With optB88-vdW, we obtain for rhombohedral PbSnTe₂ in R3m, no. 160 (+1.2% [11̄00] uniaxial strain) an energy relative to the unstrained cell of 0.533 meV/atom and a uniaxial stress, positive in tension of 0.415 GPa.

Calculations on monoclinic In₂SSe in Cm, no. 8 (-2% [010] uniaxial strain) with r2SCAN+D3(BJ) yield an energy relative to the unstrained cell of 1.859 meV/atom and a uniaxial stress, positive in tension of -1.175 GPa.

With DFT (r2SCAN), we obtain for tetragonal CdLi₂S₄Sn in I4̄2m, no. 121 (+1.5% biaxial strain parallel to (001)) an energy relative to the unstrained cell of 1.737 meV/atom and a mean in-plane stress, positive in tension of 0.804 GPa.

Calculations on tetragonal Cl₂Cs₂F₄Pt in I4/mmm, no. 139 (+2% [001] uniaxial strain) with WC yield an energy relative to the unstrained cell of 0.541 meV/atom and a uniaxial stress, positive in tension of 0.395 GPa.

With DFT (r2SCAN), we obtain for triclinic Ga₄S₅Se₃ in P1, no. 1 (+1.2% biaxial strain parallel to (001)) an energy relative to the unstrained cell of 1.115 meV/atom and a mean in-plane stress, positive in tension of 0.605 GPa.

With DFT (PBEsol), we obtain for ZrGeO4 in I41/a (-0.8% biaxial strain in the (100) plane) an energy relative to the unstrained cell of 1.572 meV/atom and a mean in-plane stress, positive in tension of -3.057 GPa.

Calculations on tetragonal PdTa in P4/nmm, no. 129 (-1.5% biaxial strain parallel to (001)) with EAM (force field) (remark: doubtful: it relaxed to a cell whose proportions differ from the given one's by over 8%) yield an energy relative to the unstrained cell of 1.990 meV/atom and a mean in-plane stress, positive in tension of -1.202 GPa.

With MACE-MPA-0 (machine-learned potential), we obtain for face-centered cubic Pd (+1.2% [110] uniaxial strain) an energy relative to the unstrained cell of 0.813 meV/atom and a uniaxial stress, positive in tension of 1.341 GPa.

Calculations on TiPtAl in P63/mmc (+2.4% uniaxial strain along [11-20]) with PET-MAD-S 1.6 (machine-learned potential) yield an energy relative to the unstrained cell of 4.903 meV/atom and a uniaxial stress, positive in tension of 4.156 GPa.

Calculations on rhombohedral Ge₃S₂Se₃Sn₂ in R3m, no. 160 (-1.5% [0001] uniaxial strain) with DFT (r2SCAN) yield an energy relative to the unstrained cell of 0.231 meV/atom and a uniaxial stress, positive in tension of -0.204 GPa.

With optB86b-vdW, we obtain for CdMg4S4Se in I-4m2 (-4.5% biaxial strain in the (110) plane, other dimensions held) an energy relative to the unstrained cell of 39.80 meV/atom and a mean in-plane stress, positive in tension of -6.353 GPa.

Calculations on orthorhombic CdHg₃STe₃ in Amm2, no. 38 (-0.8% biaxial strain parallel to (001)) with r2SCAN+D4 yield an energy relative to the unstrained cell of 0.474 meV/atom and a mean in-plane stress, positive in tension of -0.301 GPa.

Calculations on Rb2PbCd2Se4 in C2/m (+1% uniaxial strain along [010]) with DFT (PBEsol) yield an energy relative to the unstrained cell of 0.397 meV/atom and a uniaxial stress, positive in tension of 0.418 GPa.

Calculations on stannite CdCu₂SnTe₄ (+1.6% [001] uniaxial strain) with DFT (LDA) yield an energy relative to the unstrained cell of 0.851 meV/atom and a uniaxial stress, positive in tension of 0.646 GPa.

With MACE-MPA-0+D3(BJ) (machine-learned potential), we obtain for K2NiF4-type Ca2SiO4 in I4/mmm (+0.8% uniaxial strain along [110]) an energy relative to the unstrained cell of 0.643 meV/atom and a uniaxial stress, positive in tension of 2.391 GPa.

With DFT (r2SCAN), we obtain for InGa2AlSb4 in P-42m (-1% biaxial strain in the (001) plane) an energy relative to the unstrained cell of 1.582 meV/atom and a mean in-plane stress, positive in tension of -0.845 GPa.

With SevenNet-l3i5+D3(BJ) (machine-learned potential), we obtain for SnSTe in I212121 (-2% uniaxial strain along [100]) (remark: doubtful: it relaxed to a cell whose proportions differ from the given one's by over 8%) an energy relative to the unstrained cell of 0.684 meV/atom and a uniaxial stress, positive in tension of -0.318 GPa.

Calculations on orthorhombic Al₃InP₃Sb in Pmm2, no. 25 (-1.5% biaxial strain parallel to (001)) with DFT (r2SCAN) yield an energy relative to the unstrained cell of 3.898 meV/atom and a mean in-plane stress, positive in tension of -1.774 GPa.

Calculations on tetragonal AgCuGeS₄Zn in I4̄, no. 82 (+2.25% shear deformation between [110] and [001]) with DFT (r2SCAN) yield an energy relative to the unstrained cell of 1.147 meV/atom and a shear stress of 0.825 GPa.

Calculations on tetragonal Al₂InN₃ in I4̄m2, no. 119 (+1% biaxial strain parallel to (001)) with DFT (r2SCAN) yield an energy relative to the unstrained cell of 1.553 meV/atom and a mean in-plane stress, positive in tension of 2.200 GPa.

Calculations on InSe in C2/m (-0.75% biaxial strain in the (100) plane) with r2SCAN+D3(BJ) (remark: doubtful: it relaxed to a cell whose proportions differ from the given one's by over 8%) yield an energy relative to the unstrained cell of 0.526 meV/atom and a mean in-plane stress, positive in tension of -0.425 GPa.

With CHGNet 0.3.0 (machine-learned potential), we obtain for orthorhombic AsLa₂P₄Sc₃ in Imm2, no. 44 (+0.8% biaxial strain parallel to (010)) an energy relative to the unstrained cell of 1.417 meV/atom and a mean in-plane stress, positive in tension of 1.207 GPa.

With DFT (PBEsol), we obtain for Rh2O3(II)-type Ga₂O₃ (+1% biaxial strain parallel to (010)) an energy relative to the unstrained cell of 2.307 meV/atom and a mean in-plane stress, positive in tension of 3.845 GPa.

With PET-MAD-S 1.6 (machine-learned potential), we obtain for fergusonite LuNbO₄ (+2% biaxial strain in (001), no Poisson relaxation) an energy relative to the unstrained cell of 8.973 meV/atom and a mean in-plane stress, positive in tension of 5.711 GPa.

Calculations on rhombohedral Ga₂Se₆Zn₃ in R3, no. 146 (+1% [0001] uniaxial strain) with DFT (LDA) yield an energy relative to the unstrained cell of 0.629 meV/atom and a uniaxial stress, positive in tension of 1.051 GPa.

With MACE-MPA-0 (machine-learned potential), we obtain for monoclinic HgMoO₄ in C2/c, no. 15 (-2.4% biaxial strain parallel to (100)) an energy relative to the unstrained cell of 3.675 meV/atom and a mean in-plane stress, positive in tension of -1.704 GPa.

With DFT (PBEsol), we obtain for monoclinic AsN₆PZn₄ in Cm, no. 8 (+1% biaxial strain parallel to (010)) an energy relative to the unstrained cell of 2.343 meV/atom and a mean in-plane stress, positive in tension of 3.423 GPa.

With DFT (PBEsol), we obtain for cubic Be₃HgTe₄ in P4̄3m, no. 215 (-3% biaxial strain parallel to (110)) an energy relative to the unstrained cell of 15.25 meV/atom and a mean in-plane stress, positive in tension of -3.276 GPa.

Calculations on tetragonal Mg₅S₄Te in I4̄m2, no. 119 (+2% biaxial strain parallel to (001)) with r2SCAN+D3(BJ)-ATM yield an energy relative to the unstrained cell of 2.490 meV/atom and a mean in-plane stress, positive in tension of 0.793 GPa.

Calculations on rhombohedral S₃TeZn₄ in R3m, no. 160 (under uniaxial strain of -4.5% in the [0001] direction, other dimensions fixed) with vdW-DF3-opt2 yield an energy relative to the unstrained cell of 17.92 meV/atom and a uniaxial stress, positive in tension of -5.991 GPa.

Calculations on zinc-blende BeS in F4̄3m, no. 216 (-1.5% biaxial strain in (111), no Poisson relaxation) with PET-OMat-S (machine-learned potential) yield an energy relative to the unstrained cell of 5.007 meV/atom and a mean in-plane stress, positive in tension of -3.816 GPa.

With r2SCAN+D3(BJ)-ATM+SOC, we obtain for trigonal KLuSe₂ in P3̄m1, no. 164 (+1% biaxial strain parallel to (101̄0)) an energy relative to the unstrained cell of 1.540 meV/atom and a mean in-plane stress, positive in tension of 0.875 GPa.